Calculated properties

With DFT (r2SCAN), we obtain for TaNbIr₂Ge₂ (tantalum niobium iridium germanide) (Pm, monoclinic) an incompressibility of 211 GPa.

With DFT (r2SCAN), we obtain for BaAgSn₃ intermetallic (I4mm, tetragonal) an incompressibility of 49 GPa.

With DFT (r2SCAN), we obtain for AgNb₃O₈ (silver niobium oxide) (Ibam, orthorhombic) an incompressibility of 195 GPa.

Calculations on Ca₃Ni₄Al₇ intermetallic (C2/m, monoclinic) with DFT (r2SCAN) yield an incompressibility of 84 GPa.

Calculations on PZT 75/25 (Pm, monoclinic) with DFT (r2SCAN) yield an incompressibility of 126 GPa.

With DFT (r2SCAN), we obtain for ScMgNi intermetallic (Cmcm, orthorhombic) an incompressibility of 64 GPa.

Calculations on AgCoIrF₆ (silver cobalt iridium fluoride) (P3̄1c, trigonal) with r2SCAN+U yield an incompressibility of 54 GPa.

Calculations on CaY2PtO6 (P21/c) with DFT (r2SCAN) yield an incompressibility of 151 GPa.

With r2SCAN+U+rVV10, we obtain for Mo2NCl8 (P2/c) an incompressibility of 12 GPa.

Calculations on CaGa2S4 (Fddd) with DFT (r2SCAN) yield an incompressibility of 47 GPa.

With DFT (r2SCAN), we obtain for ScPt6Ga (P4/mmm) an incompressibility of 229 GPa.

With DFT (r2SCAN), we obtain for Ta₈Pt intermetallic (Fmmm, orthorhombic) an incompressibility of 216 GPa.